Task: estimate the r2SCAN+rVV10 result for an unsupported 3-cation-layer Hf0.5Zr0.5O2 (011) slab cleaved from the antipolar Pbca phase (indexed on a 10.0 × 5.2 × 5.1 Å cell, Hf and Zr in alternate planes, bare) (remark: this method missed its lab check; the film left that phase as it relaxed, and what it became depends on the search).
Answer: cation interlayer relaxation Δd_1,2 vs. bulk (counted from the higher-E_vac surface) -18.9 % and cation interlayer relaxation Δd_2,3 vs. bulk (counted from the higher-E_vac surface) -1.1 %

Q: What does DFT-HSE06 give for O vacancy near the amorphous Al2O3/amorphous SiO2 interface (4.1 Å into the amorphous Al2O3 from interface 2, at a site bonded to 3 Al) (remark: one site in one model; the carrier is trapped on other atoms nearby)?
A: The net spin polarization N↑ − N↓ in charge state +1 is 1 Bohr magnetons, the shortest Al-Al distance across the vacancy in charge state +1 is 3.30 Å and the Hirshfeld spin on the main spin-bearing atom, Al, q = +1 is 0.51 Bohr magnetons.

Task: estimate the ωB97M-V//ωB97X-D3(BJ) result for gaseous NiCl2(NMe3) (name: dichloro(trimethylamine)nickel) (remark: spin-contaminated).
Answer: Cl 3p contribution to the orbital from which the electron is removed in vertical ionisation 35 %, N 2p contribution to the orbital from which the electron is removed in vertical ionisation 31 %, Ni 3d contribution to the orbital from which the electron is removed in vertical ionisation 19 %, H 1s contribution to the orbital from which the electron is removed in vertical ionisation 8 % and hole-orbital RMS radius (vertical ionisation) 2.1 Å

Q: What does DFT-r2SCAN give for interstitial Co in monoclinic hafnium(IV) oxide in P21/c (net spin 0 μB at charge -1 and 1 μB at charge -2) (remark: a lower electronic state was found; one charge is never the lowest (negative U); one vibration describes it poorly; one charge would lose its carrier to a band; the host also self-traps holes; such values missed their lab check)?
A: The full width at half maximum of the emission band at 0 K for hole capture at charge -2 is 0.40 eV.

Task: estimate the a mean-field microkinetic model on optB88-vdW//rev-vdW-DF2 (worse than guessing on published processes) result for Ir thermal ALD on Ir(111) with IrF6 as the precursor and HCHO as the co-reactant (doses: 10 Pa for 2 s then 100 Pa for 10 s, with 5 s purges) (remark: this model missed its lab check; no growth of Ir, with solid C favoured; that may be false, as this functional puts deposition too far uphill).
Answer: net Ir growth per cycle at 400 °C 0.016 atoms/nm²

Q: What does transition-state theory on optB88-vdW//r2SCAN+rVV10 give for HfI4 adsorbed on a full inhibitor layer of pyridine (bound by pyridine → pyridine*; 2.5 per nm²) on bare Ru(0001) surface (1.57 nm² cell, gas at 10 Pa) (remark: not checked against measurements; with estimated vibrations)?
A: The log10(equilibrium coverage) of the molecularly adsorbed species at 250 °C, as a fraction of sites and with reactions neglected is -7.6.

Task: estimate the ωB97M-V//r2SCAN+rVV10 result for NF3 on the clean rutile TiO2(110) surface (coverage 0.87 per nm², intact) (remark: not checked against measurements; depends on the slab's thickness).
Answer: adsorption energy E_ads (negative = exothermic) -0.50 eV

Task: estimate the HSE06 on r2SCAN geometries result for an O atom (bonded to 1 In and 2 Ga; 2.65 Å from the defect) at an O vacancy holding one H (charge +1; as H on metal; the missing O was bonded to 2 In and 1 Ga; nearest metals Ga at 2.0 Å, In at 2.1 Å, In at 2.7 Å, Ga at 3.0 Å and Zn at 3.3 Å) in low-density amorphous InGaZnO4 (5.53 g/cm³) (remark: such values missed their lab check; a learned potential made the glass).
Answer: ¹⁷O quadrupolar coupling constant C_Q 5.81 MHz

Q: What does DFT-PBEsol give for HfSi2 in Cmcm (remark: not checked against measurements)?
A: The E_f(Schottky) per formula unit, defects at infinite separation is 2.48 eV, the exchange antisite (AB + BA) formation energy, defects far apart is 4.99 eV, the Hf Frenkel defect formation energy per pair, non-interacting limit is 7.06 eV and the Si Frenkel defect formation energy per pair, non-interacting limit is 4.32 eV.

Task: estimate the rev-vdW-DF2//r2SCAN+rVV10 result for the removal of one surface atom as AlF(g) on initially unpassivated aluminum (111) surface with fluorine adsorbed to an areal density of 7.3 atoms/nm² (0.83 nm² cell) (remark: not checked against measurements; a rebuilt layer, which a real surface needn't reach; an upper bound).
Answer: lowest-energy removal cost among the sites examined, any ligands taken off the surface 2.17 eV

Q: What does binary-encounter-Bethe (BEB) theory on Hartree-Fock orbitals with an ωB97M-V threshold give for gaseous GaMe2(nBu) (name: butyldimethylgallium) (remark: not checked against measurements)?
A: The 70 eV total electron ionisation (EI) cross-section is 19.7 Å², the 100 eV total electron ionisation (EI) cross-section is 19.2 Å², the 200 eV total electron ionisation (EI) cross-section is 15.3 Å², the 500 eV total electron ionisation (EI) cross-section is 9.11 Å² and the 1000 eV total electron ionisation (EI) cross-section is 5.59 Å².

Q: What does PBEsol on r2SCAN geometries give for an Mo atom inserted into amorphous Zr2Al2O7 (charge +6, Fermi level at mid-gap, mean over cells' lowest sites) (remark: not checked against measurements; a learned potential made the glass)?
A: The E_sol vs. bulk Mo is 3.55 eV and the solution energy (atomic Mo reference) is -3.56 eV.

Q: What does r2SCAN+rVV10 give for the etch step (*N)2TiF2 + HF(g) → (*N)TiF3 + *NH (HF breaking the Ti-N back bond; once the site has reacted with 1 HF; Ti in place of the reacting Si atom; the site also has a dative bond to *NH2) on β-Si3N4(0001) surface with 6.0 NH2 groups and 6.0 NH groups per nm² (1.50 nm² cell) (remark: a lower adsorbed state, with the proton already passed, may exist)?
A: The zero-point energy term in the adsorption energy of the pre-reaction complex is 0.07 eV.

Q: What does scalar-relativistic r2SCAN give for an isolated pair of neutral Co and Se atoms (lowest electronic state found, the interaction energy over the bare nuclei's repulsion) (remark: not checked against measurements; r2SCAN's free Co atom has a configuration that isn't the lowest in CCSD(T))?
A: The screening function at an interatomic distance of 1.5 Å is 0.000620, the screening function at an interatomic distance of 1.6 Å is 0.000184, the screening function at an interatomic distance of 1.8 Å is -0.000324 and the screening function at an interatomic distance of 2 Å is -0.000533.

Task: estimate the DFT (LDA) result for wurtzite AlN co-doped with Zn (16.7% of cation sites) and Si (16.7% of cation sites) (stress-free, one quasi-random Al32Zn8Si8N48 cell) (remark: the same calculation in HSE06 missed its lab check).
Answer: calculated E_gap (counting any defect levels) 2.75 eV

Task: estimate the transition-state theory on ωB97M-V//r2SCAN+rVV10 result for the reaction GeH4 → GeH3* + H* (opening one of the surface's Si-Si bonds) on Si(100)-(2×1):H with one H per dimer atom (1.18 nm² cell, gas at 10 Pa) (remark: r2SCAN+rVV10 missed its lab check on sticking probabilities).
Answer: Arrhenius activation energy for reaction from the adsorbed state (250 °C) 2.62 eV, log10 of the rate constant from the adsorbed state in s⁻¹ at 250 °C -12.7, base-10 logarithm of the reverse rate coefficient in s⁻¹ at 250 °C -13.6 and log10 γ (γ = reaction probability per collision) at 250 °C -25.3